Computed values

W3MoSe8 in Imm2, +3% uniaxial strain along [001] by rVV10 -> cell length a 3.334 Å, b lattice parameter 26.17 Å, lattice parameter c 5.983 Å, D_calc 8.138 g cm⁻³, mean nearest-neighbour distance 2.573 Å, minimum first-shell distance around W 2.573 Å
ordered Cd0.75Zn0.25Te in No. 8, (001) plane strained biaxially by +3%, remaining dimensions unchanged by r2SCAN meta-GGA -> electron effective mass m* 0.09 mₑ
ScGaGeO in R-3m by MACE-MPA-0 (machine-learned potential) (remark: doubtful: it relaxed to a cell whose proportions differ from the given one's by over 8%) -> C44 51.79 GPa, νH 0.366, longitudinal wave velocity of the polycrystalline aggregate 5.104 km s⁻¹, vt (polycrystal) 2.343 km s⁻¹, θD from elastic constants 307.4 K
In4N3F3 in C2 by DFT (PBEsol) (remark: doubtful) -> density of states within about 0.2 eV of the Fermi energy 0.012 states/eV per atom
MgSnP2 in R3m by LDA+SOC (remark: doubtful: the gap is so narrow that the bands may be crossed or inverted) -> calculated minimum vertical band gap 0.037 eV
ordered Si0.25Ge0.75C in No. 215 by HSE06@PBE -> calculated VBM–CBM gap 2.5 eV
ordered Ga0.5Al0.5N in No. 156, uniaxial ε_[1-100] = -1.5%, ε⊥ = 0 by DFT (PBEsol) -> mean nearest-neighbour distance 1.899 Å, minimum first-shell distance around Ga 1.921 Å, longest Ga–neighbour distance in the first coordination sphere 1.953 Å
MoSiC2 in No. 115, under biaxial strain of +1% in the (001) plane by DFT (PBE) -> cell length a 3.172 Å, lattice parameter c 4.766 Å, D_calc 5.128 g cm⁻³, mean nearest-neighbour distance 1.955 Å, minimum first-shell distance around Mo 2.046 Å, longest Mo–neighbour distance in the first coordination sphere 2.046 Å
ordered Ge0.875Si0.125 in No. 156, under biaxial strain of +1% in the (0001) plane by DFT (PBEsol) -> out-of-plane strain ε⊥ for the (0001) orientation -0.354 %
CoNiSi2 in P4/mmm by DFT (PBE) -> density of states within about 0.2 eV of the Fermi energy 0.532 states/eV per atom, mean Fermi velocity ⟨vF⟩ 4.096 10⁵ m/s
FeAl2F9 in P-3m1, +2% biaxial strain in the (0001) plane by DFT-LDA -> calculated VBM–CBM gap 2.0 eV
AgCrTe2 (silver chromium telluride) in No. 160, under biaxial strain of +2% in the (0001) plane by LDA (VWN) -> largest on-site spin moment 3.113 μ_B